DFT results

r2SCAN on HSE06 geometries run on cubic GaP, pair made of nitrogen substituting for phosphorus and a gallium vacancy defect, charge -1, spin 1, about C3v symmetry, nucleus: P with 3 Ga at 2.34 to 2.36 Å, with the most spin, mean of 3 alike (remark: the isotropic part lacks core polarization) finished: isotropic ³¹P hyperfine coupling constant = 270 MHz, axial hyperfine parameter b of phosphorus-31 (with A∥ = a + 2b) = 71.8 MHz
hybrid DFT (HSE06) run on zincblende InP in No. 216, silicon substituting for phosphorus, charge 0, spin 1/2, about Cs symmetry, nucleus: P with 4 In at 2.56 to 2.59 Å, 4.14 Å from the atom with the most spin, mean of 2 alike (remark: sensitive to the k-mesh; the isotropic part lacks core polarization) finished: isotropic ³¹P hyperfine coupling constant = 24.5 MHz, axial hyperfine parameter b of phosphorus-31 (with A∥ = a + 2b) = 22.0 MHz
DD-PBE0 on HSE06 geometries run on 4H-SiC in No. 186, pair made of fluorine substituting for carbon and phosphorus substituting for carbon, 4H polytype, charge +1, spin 1/2, on the quasi-cubic site of C and the quasi-cubic site of C, about C1 symmetry, nucleus: P with 4 Si at 2.16 to 2.24 Å, part of the defect, 3.54 Å from the atom with the most spin (remark: the isotropic part lacks core polarization) finished: isotropic ³¹P hyperfine coupling constant = 55.1 MHz, axial hyperfine parameter b of phosphorus-31 (with A∥ = a + 2b) = 6.48 MHz
r2SCAN on HSE06 geometries run on sinoite (Si2N2O), pair made of boron substituting for silicon and phosphorus substituting for silicon, charge +1, spin 1/2, about C1 symmetry, nucleus: P with 1 O at 1.56 Å and 3 N at 1.63 to 1.66 Å, part of the defect, 4.17 Å from the atom with the most spin (remark: not fully relaxed; the isotropic part lacks core polarization) finished: isotropic ³¹P hyperfine coupling constant = 3.27 MHz, axial hyperfine parameter b of phosphorus-31 (with A∥ = a + 2b) = 0.75 MHz